{"compound": "clean Co(0001)", "system": "surface Co atom (bonded to 9 Co, and to Ti of the adsorbate; level with the adsorbate-free surface's top heavy atom; one of 2 alike) beside the adsorbed product of the step Ti(NMe2)4 → Ti(NMe2)3* + NMe2*, adsorbate coverage of 1.19 per nm²", "method": "RPBE ΔSCF on r²SCAN+rVV10 geometries", "remark": "its lab check passed, but had no case like this; the product may have lower forms; about the mean of a spin-split line", "core-level Co 2p3/2 binding-energy shift (relative to the substrate's own line) [eV]": -0.06}
{"compound": "freestanding HfO2 membrane with (101) faces and 6 cation layers, derived from the tetragonal P42/nmc polymorph", "system": "indexed on a 3.6 × 3.6 × 5.2 Å cell, with 2 H2O taken up on each face, doped with 2 N for O and 1 O vacancy per 45 Å² cell, dopants in the outermost cation layer at the face with the lower vacuum level before doping", "method": "LDA on r²SCAN+rVV10 geometries", "remark": "not checked against measurements; the doped film is only metastable; sensitive to the arrangement of H", "change on doping in the vacuum-level step (face with the higher vacuum level before doping minus face with the lower vacuum level before doping) [eV]": 0.33}
{"compound": "substrate-free Hf0.5Zr0.5O2 film with a thickness of 4 cation layers, cut parallel to the (001) plane of the polar Pca21 crystal", "system": "c as the polar axis, Hf layers alternating with Zr layers, each surface carrying 2 adsorbed H2O per 26 Å²", "method": "r²SCAN on r²SCAN+rVV10 geometries", "remark": "not checked against measurements", "energy of the crystal that it was cut from relative to the bulk monoclinic (P21/c) phase [meV per cation]": 55.3}
{"compound": "the reaction Rh(EtCp)(cod)* → Rh(EtCp)* + cod* on Rh(111) precovered with 10.2 H per nm²", "system": "1.57 nm² cell, cod: 1,5-cyclooctadiene", "method": "harmonic transition-state theory on optB88-vdW//rev-vdW-DF2", "remark": "the same calculation in rev-vdW-DF2 missed its lab check on clean surfaces' barriers; DFT didn't follow the whole path; may be too fast, as any rise to the separated fragments isn't counted", "log10 of the forward rate constant in s⁻¹ (200 °C)": -0.5, "log10 of the forward rate constant in s⁻¹ (300 °C)": 1.9, "log10 of the forward rate constant in s⁻¹ (400 °C)": 3.6}
{"compound": "surface reaction CHCHCCHCH_ads → CHCHCCHC_ads + H_ads on single-crystal Ir(100)", "method": "harmonic transition-state theory on r²SCAN+rVV10//rev-vdW-DF2", "remark": "the same calculation in rev-vdW-DF2 missed its lab check on barriers", "log10 of the forward rate constant in s⁻¹ (200 °C)": 1.7, "log10 of the forward rate constant in s⁻¹ (300 °C)": 3.8, "log10 of the forward rate constant in s⁻¹ (400 °C)": 5.2, "log10 of the backward rate constant in s⁻¹ (300 °C, per site at unit coverages)": 5.7}
{"compound": "amorphous In-Ga-O with In:Ga = 1:5", "system": "60 Ga atoms, undefected host, quenched structure no. 4", "method": "LAK on r²SCAN geometries", "remark": "such values missed their lab check; a learned potential made the glass", "mean size of the quadrupole coupling C_Q of ⁷¹Ga (over all) [MHz]": 18.7, "mean size of the quadrupole coupling C_Q of ⁷¹Ga (over the 36 bonded to 4 O) [MHz]": 19.1, "mean size of the quadrupole coupling C_Q of ⁷¹Ga (over the 23 bonded to 5 O) [MHz]": 18.5}
{"compound": "bare Ru(0001)", "system": "band of the umbrella of CH3 bonded to N (mixed with the antisymmetric deformation of CH3 bonded to N; 10 modes per cell) at the reacting site after the step Ta(NMe2)5 → Ta(NMe2)4* + NMe2*, 1.0 nm² cell", "method": "r²SCAN+rVV10", "remark": "not checked against measurements; the product may have lower forms", "infrared intensity (per cell, field normal to the surface) [km/mol]": 3.4}
{"compound": "1L WSe2 covered by amorphous Al2O3", "system": "Al atom (bonded to 4 O at 1.71 to 1.89 Å; 1.7 Å from the defect's centre; 2.0 Å into the amorphous Al2O3 from the interface) at an O dangling bond (backed by two Al) (charge -1; 1.3 Å into the amorphous Al2O3 from the interface) in a stack", "method": "HSE06 ΔSCF on HSE06+D3(BJ) geometries", "remark": "atoms' shifts narrowly missed their lab check; one small model of the interface; the frozen core made Al's shifts 12% off in test molecules", "core-level Al 2p binding-energy shift (relative to the same atom without the defect) [eV]": -1.22}
{"compound": "slab of hexagonal wurtzite Al0.86B0.14N(0001) in contact on both sides with the Mo-terminated surface of short-circuited MoN(0001) electrodes", "system": "film 8 cation planes thick, ordered alloy with zigzag chains of the rarer cation, NiAs-type MoN electrodes strained to fit it, single polarization domain", "method": "PBEsol with a finer k-mesh on r²SCAN+rVV10 geometries", "remark": "the same calculation in r2SCAN+rVV10 missed its lab check; the electrode is strained by up to 6.4%; an interface reacted; includes any change in the interface's bonding", "change in the electron barrier on polarization switching (pointing away from the electrode minus toward it) [eV]": -0.19}
{"compound": "the reaction AlCpI* → Al(Cp)* + I* on Al/Cu-terminated θ-CuAl2(101)", "method": "optB88-vdW//rev-vdW-DF2", "remark": "the same calculation in rev-vdW-DF2 missed its lab check", "activation barrier from the adsorbed reactant [eV]": 0.18}
{"compound": "zinc-blende ZnS(110), with one H2S for each top Zn, a third of them split into SH and H", "system": "band of the S-H stretch of weakly hydrogen-bonded SH2 bonded to Zn (the lower in wavenumber of 2 such; one mode per cell) at the reacting site before the step S-H* + HfCl4 → S-HfCl3* + HCl, 1.2 nm² cell", "method": "DFT (PBEsol)", "mean length of the stretching bonds [Å]": 1.397}
{"compound": "an extra He atom in amorphous WN", "system": "in one cell, at the highest saddle of the easiest endless path, with nearby atoms W 1.76, N 1.79, N 2.05 Å away, without zero-point energy", "method": "r2SCAN meta-GGA", "remark": "not checked against measurements; for H in metallic glasses such barriers are mostly above the measured ones; a learned potential made the glass", "activation energy of permeation (per atom, from He gas) [eV]": 4.10, "activation energy of diffusion [eV]": 3.24}